First-principles data

Ag1 Ga1 Se3 Zn1 (space group Cm) / HSE06 / average volume per atom 24 Å3/atom